Si(100)-p(2×2) (clean, buckled dimers), I atom (bonded to Si, and to Si of the surface) of intact adsorbed SiH2I2, surface coverage 0.85 nm⁻²; r²SCAN on r²SCAN+rVV10 geometries (remark: at best metastable, as a reacted form is lower); ground-state Bader charge of I -0.45 e; atoms-in-molecules (AIM) charge on I with the core vacancy present and its charge counted 0.07 e; adsorbate's uptake of Bader electrons in response to core ionisation (overstates the charge transfer) 0.31
gaseous tantalum pentaiodide (TaI5), I atom (bonded to Ta; I-Ta 2.65 Å; one of 3 alike), isolated molecule; r²SCAN on r²SCAN+rVV10 geometries; ground-state Bader charge of I -0.34 e; atoms-in-molecules (AIM) charge on I with the core vacancy present and its charge counted 0.17 e